scalar-relativistic Hartree-Fock gives the isolated neutral Ag–Sn diatomic system (lowest state found, E(AB) − E(A) − E(B)) (remark: not checked against measurements) an energy relative to the separated atoms at R = 0.8 Å of 663.9 eV, an energy relative to the separated atoms at R = 0.9 Å of 419.1 eV, an energy relative to the separated atoms at R = 1 Å of 271.8 eV, an energy relative to the separated atoms at R = 1.1 Å of 180.0 eV, an energy relative to the separated atoms at R = 1.2 Å of 117.1 eV and an energy relative to the separated atoms at R = 1.3 Å of 75.18 eV.
ωB97M-V//ωB97X-D3(BJ) predicts that dissociative electron attachment to gas-phase Ru(CO)3(NH3) producing Ru(CO)2(NH3)⁻ and CO (remark: not checked against measurements) has a thermochemical threshold at 0 K of 1.09 eV.
B2GP-PLYP-D3(BJ)//ωB97X-D3(BJ) predicts that gaseous MoCl3(NEtMe) (name: trichloro(ethylmethylamido)molybdenum) (remark: the singlet is spin-contaminated, so the true gap is probably about twice this) has a triplet-to-singlet electronic energy change of 0.30 eV.
r2SCAN meta-GGA gives Pd_Si in 3C-carborundum (space group F-43m, cubic) (remark: the spin is unsure) an unpaired-spin count for q = +2 of 0.0, an unpaired-spin count for q = +1 of 1, an unpaired-spin count for q = 0 of 2, an unpaired-spin count for q = -1 of 3, a Pd local moment for q = +1 (PAW sphere) of 0.28 Bohr magnetons and a Pd local moment for q = 0 (PAW sphere) of 0.58 Bohr magnetons.
r2SCAN meta-GGA predicts that B-doped wurtzite Al0.67Sc0.33N with B on 16.7% of cation sites ((0001) film, -2% epitaxial strain, one Al24Sc16B8N48 SQS supercell, single-domain state) (remark: not checked against measurements) has an elastic stiffness constant C11 of 304 GPa, an elastic stiffness constant C12 of 166 GPa, an elastic stiffness constant C13 of 124 GPa, an elastic stiffness constant C33 of 247 GPa and an elastic stiffness constant C44 of 83 GPa.
PBEsol ΔSCF on r2SCAN geometries predicts that a Hf atom (bonded to 7 O at 2.07 to 2.38 Å and 1 F at 2.61 Å; bonded to the added F; 3.4 Å into the amorphous HfO2 from the electrode's outer plane) at F on O's site (1.9 Å into the amorphous HfO2 from the electrode's outer plane) in a stack of amorphous HfO2 capacitor with TiN(001) electrodes and 5.2 excess O atoms per nm² (remark: atoms' shifts narrowly missed their lab check; one small model of the interface; the stack has a lower, rebuilt form; the frozen core made Hf's shifts 21% too large in test molecules) has a XPS binding-energy shift of Hf 4f from the same atom's defect-free value of 0.08 eV, an initial-state contribution to the Hf 4f core-level shift relative to the same atom without the defect of 0.12 eV and a final-state contribution to the Hf 4f core-level shift relative to the same atom without the defect of -0.04 eV.
HSE06 on r2SCAN geometries gives an In atom (bonded to 4 O; to 5 O without the defect; 3.42 Å from the defect) at an O vacancy holding two H (charge 0; as two H on metals; the missing O was bonded to 1 In, 1 Ga and 2 Zn; nearest metals Ga at 1.9 Å, Zn at 2.2 Å, In at 2.4 Å, Zn at 2.5 Å and Ga at 3.5 Å) in amorphous InGaZnO4 (cooled at 3 K/ps) (remark: such values missed their lab check, which had only other elements; a learned potential made the glass) a quadrupole coupling constant C_Q of ¹¹⁵In of 190 MHz.
RPBE predicts that S_Ge in Ge (germanium) (expt. lattice, q = +2, Td) has a mean S–Ge distance over 4 neighbors of the defect S atom in a 64-site cell with one k-point of 2.516 Å.
r2SCAN meta-GGA gives a nearest-neighbor B_Si–Pt_Si pair in Si (elemental silicon) (charge +1, C3v symmetry, atom: the defect's B, with 3 Si and 1 Pt as neighbours) an on-site force constant along the stiffest axis (all other atoms fixed) of 12.2 eV/Å², an intermediate principal value of the onsite force-constant tensor Φii (all other atoms clamped) of 11.9 eV/Å² and an on-site force constant along the softest direction (all other atoms fixed) of 8.03 eV/Å².
r2SCAN with semicore states gives an O atom (bonded to 4 In at 2.10 to 2.30 Å) in In2O3 in the amorphous phase (quenched structure 4, no defects) (remark: such values missed their lab check; a learned potential made the glass) a C_Q (e²qQ/h) of ¹⁷O of 2.13 MHz.
optB88-vdW//rev-vdW-DF2 predicts that the NO adsorbate on Pt(111) (remark: the same calculation in rev-vdW-DF2 missed its lab check on binding energies) has a harmonic free energy of adsorption at 10 Pa and 200 °C of -0.73 eV, a harmonic free energy of adsorption at 10 Pa and 300 °C of -0.48 eV and a harmonic free energy of adsorption at 10 Pa and 400 °C of -0.23 eV.
r2SCAN+rVV10//rev-vdW-DF2 gives the surface reaction Al(C2H5)Cl_ads → Al(C2H5)_ads + Cl_ads on CoAl(110), Al/Co termination (remark: the same calculation in rev-vdW-DF2 missed its lab check; the slab's lower magnetic state isn't used) a forward barrier Ea,fwd, referenced to the adsorbed reactant of 0.13 eV.
RPBE gives the Zr atom adsorbed on the Al/Zr-terminated (100) surface of L1_2 Al3Zr (ideal bulk truncation, energetically most favorable termination) (remark: not checked against measurements; uses lower magnetic states in which it wasn't relaxed) an effective formation energy with chemical potentials set by the stoichiometric bulk crystal at 300 °C of 2.58 eV.
DD-RSH-CAM gives In_Zr in monoclinic zirconium oxide (remark: this charge state isn't settled) a minimum In–O interatomic distance in charge state +3 of 2.11 Å, an off-center distance of the In dopant, charge state +3 of 0.34 Å, a minimum In–O interatomic distance in charge state +2 of 2.09 Å, an off-center distance of the In dopant, charge state +2 of 0.42 Å, a minimum In–O interatomic distance in charge state +1 of 2.09 Å and an off-center distance of the In dopant, charge state +1 of 0.24 Å.
ωB97M-V//ωB97X-D3(BJ) gives the gas-phase dissociative ionization e⁻ + Ag(dmae) → Ag + dmae⁺ (rearranged) + 2 e⁻ (dmae: 2-dimethylaminoethoxo) (remark: not checked against measurements) a thermochemical threshold at 0 K of 7.12 eV.
r2SCAN+rVV10//rev-vdW-DF2 predicts that a (111) slab of ZrSi2 (zirconium disilicide) (space group Cmcm, orthorhombic) (outer planes as cut: Si/Zr/Zr/Si at depths of 0.0/0.1/0.9/1.0 Å, axes: 3.7 × 14.8 × 3.7 Å) (remark: not checked against measurements) has a workfunction of 4.0 eV. In the lab, ZrSi2 (Cmcm) shows a work function of 3.95 eV.
ωB97M-V/SMD//B3LYP-D4 gives the reaction of NH2OH, via its O atom, with the SnO2 cluster model Sn(OH)3-OSn(OH)3 that breaks the Sn–O bond in aqueous solution (microsolvated by 3 extra waters, 1 mol/L etchant, metal binds the entering ligand first) (remark: this method missed its lab check; the metal has fewer neighbors than in many solids, so may react far more easily than its film; the metal may hold too few waters; ωB97M-V's barriers on metals are below measured ones; forms with a further bridge, which can be much lower, were left out) a gas-phase electronic energy component of the Gibbs free energy of activation at 25 °C of 117.9 kJ/mol, a continuum solvation contribution to ΔG‡ at 25 °C of -57.8 kJ/mol, a vibrational zero-point term in the activation Gibbs energy at T = 25 °C of -9.0 kJ/mol, a thermal enthalpy term ΔH‡_therm of the Gibbs energy of activation at 25 °C of -2.8 kJ/mol and an activation entropy term −TΔS‡ at 25 °C of 4.6 kJ/mol.
ωB97M(2)//PBE0-D3(BJ) gives the gas-phase reaction Ti(MeCp)(NMe2)3 → Ti(MeCp)(NMe2)2 + NMe2 (remark: not checked against measurements) a bond dissociation enthalpy, ΔH_298 of 292.9 kJ/mol.
rev-vdW-DF2 gives the S adatom on free-standing monolayer SnS (puckered) (remark: one charge is never the lowest in HSE06 (negative U); such values missed their lab check) a (0/-) charge transition level above the VBM of 1.17 eV, a (0/-) charge transition level below the CBM of 0.34 eV, a position of the 0/-1 defect transition level relative to E_vac of -3.62 eV, a (-/2-) charge transition level above the VBM of 1.18 eV, a (-/2-) charge transition level below the CBM of 0.33 eV and a position of the -1/-2 defect transition level relative to E_vac of -3.61 eV.
HSE06 hybrid DFT predicts that interstitial Al in anatase TiO2 (space group I41/amd) (in the lowest form on its migration path) (remark: not checked against measurements) has a lowest principal value of the elastic dipole tensor for q = +3, EF = E_VBM (positive = expansive) of 11.2 eV, a middle principal elastic dipole moment at charge +3, Fermi level at VBM (sign convention: positive expands the crystal) of 15.5 eV and a P_max(q = +3, EF = E_VBM), largest eigenvalue of the elastic dipole tensor (positive = expansion) of 16.5 eV.
PBEsol on r2SCAN geometries gives an Ru-atom interstitial in amorphous SiCN:H film material with hydrogen concentration of 39 at.% (charge state q = -1, electron chemical potential at midgap, average over the cells' most stable sites) (remark: not checked against measurements; the glass is a bond-switching model; this method may prefer other sites) a dissolution energy relative to bulk Ru of 3.11 eV and a solution energy relative to a free Ru atom of -4.65 eV.
r2SCAN meta-GGA gives P at a vacancy trap on the Si sublattice of TiSi2 (titanium disilicide) (space group Fddd, orthorhombic) (P coordinated by 5 Ti and 9 Si) (remark: rough, from a coarse k-mesh) an Ω_rel of -1.7 Å^3.
optB86b-vdW on r2SCAN geometries gives Ru on Nb's site in Nb2N (space group P-31m) (rich limits set by the pure elements or spontaneous vacancies, ignoring other compounds) (remark: not checked against measurements) a Ru impurity formation energy in the Nb-rich limit, referenced to bulk Ru of 2.10 eV and a Ru impurity formation energy in the N-rich limit, referenced to bulk Ru of 0.52 eV.
RPBE//rev-vdW-DF2 gives the C6H6 adsorbate on Ru(0001) (remark: the same calculation in rev-vdW-DF2 missed its lab check) an energy of adsorption (negative = exothermic) of -0.64 eV and a formation energy (reference species: CH4(g), H2(g)) of 6.36 eV.